With r2SCAN meta-GGA, we obtain for amorphous SiO2/HfO2 with an oxide layer of 50% Ga and 50% Te (remark: a learned potential made the glass) a threshold shift of -0.413 V, an added thickness of 2.85 Å and an energy per cation from its crystalline oxide of -0.066 eV.
Calculations on amorphous SiO2/HfO2 with an oxide layer of 50% Ga and 50% Mg with r2SCAN meta-GGA (remark: a learned potential made the glass) yield a threshold shift of -0.133 V, an added thickness of 1.79 Å and an energy per cation from its crystalline oxide of 0.194 eV.
Calculations on amorphous SiO2/HfO2 with an oxide layer of Pb with r2SCAN meta-GGA (remark: a learned potential made the glass) yield a threshold shift of -0.876 V, an added thickness of 3.10 Å and an energy per cation from its crystalline oxide of -0.447 eV.
Calculations on SiO2/HfO2 (amorphous, oxide dipole layer with Mg/Te = 75/25) with r2SCAN meta-GGA (remark: a learned potential made the glass) yield a threshold shift of -0.312 V, an added thickness of 2.01 Å and an energy per cation from its crystalline oxide of -0.006 eV.
Calculations on amorphous SiO2/HfO2 with an oxide layer of 75% Mg and 25% Ta with r2SCAN meta-GGA (remark: a learned potential made the glass) yield a threshold shift of -0.267 V, an added thickness of 1.93 Å and an energy per cation from its crystalline oxide of 0.074 eV.
With r2SCAN meta-GGA, we obtain for SiO2/HfO2 (amorphous, oxide dipole layer with Mg/Ti = 50/50) (remark: a learned potential made the glass) a threshold shift of -0.203 V, an added thickness of 1.97 Å and an energy per cation from its crystalline oxide of 0.163 eV.
Calculations on amorphous SiO2/HfO2 with an oxide layer of 50% Lu and 50% Mo with r2SCAN meta-GGA (remark: a learned potential made the glass) yield a threshold shift of -0.122 V, an added thickness of 3.49 Å and an energy per cation from its crystalline oxide of -0.100 eV.
Calculations on SiO2/HfO2 (amorphous, oxide dipole layer with Zr/V = 75/25) with r2SCAN meta-GGA (remark: a learned potential made the glass) yield a threshold shift of -0.110 V, an added thickness of 2.90 Å and an energy per cation from its crystalline oxide of 0.213 eV.
Calculations on SiO2/HfO2 (amorphous, oxide dipole layer with Ge/Ga = 75/25) with r2SCAN meta-GGA (remark: a learned potential made the glass) yield a threshold shift of 0.097 V, an added thickness of 2.57 Å and an energy per cation from its crystalline oxide of 0.339 eV.
Calculations on SiO2/HfO2 (amorphous, oxide dipole layer with Al/P = 50/50) with r2SCAN meta-GGA (remark: a learned potential made the glass) yield a threshold shift of -0.025 V, an added thickness of 2.97 Å and an energy per cation from its crystalline oxide of -0.285 eV.
Calculations on SiO2/HfO2 (amorphous, oxide dipole layer with Al/Eu = 75/25) with r2SCAN meta-GGA (remark: a learned potential made the glass) yield a threshold shift of 0.061 V, an added thickness of 2.11 Å and an energy per cation from its crystalline oxide of 0.254 eV.
With r2SCAN meta-GGA, we obtain for SiO2/HfO2 (amorphous, oxide dipole layer with Ga/Sr = 75/25) (remark: a learned potential made the glass) a threshold shift of -0.348 V, an added thickness of 2.16 Å and an energy per cation from its crystalline oxide of -0.164 eV.
With r2SCAN meta-GGA, we obtain for SiO2/HfO2 (amorphous, oxide dipole layer with Lu/Sc = 50/50) (remark: a learned potential made the glass) a threshold shift of -0.151 V, an added thickness of 2.30 Å and an energy per cation from its crystalline oxide of 0.236 eV.
With r2SCAN meta-GGA, we obtain for amorphous SiO2/HfO2 with an oxide layer of 75% Bi and 25% B (remark: a learned potential made the glass) a threshold shift of -0.734 V, an added thickness of 2.88 Å and an energy per cation from its crystalline oxide of -0.314 eV.
Calculations on SiO2/HfO2 (amorphous, oxide dipole layer with V/Ta = 75/25) with r2SCAN meta-GGA (remark: a learned potential made the glass) yield a threshold shift of -0.383 V, an added thickness of 3.59 Å and an energy per cation from its crystalline oxide of -0.123 eV.
With r2SCAN meta-GGA, we obtain for SiO2/HfO2 (amorphous, oxide dipole layer with Mg/Ge = 75/25) (remark: a learned potential made the glass) a threshold shift of -0.305 V, an added thickness of 1.77 Å and an energy per cation from its crystalline oxide of 0.135 eV.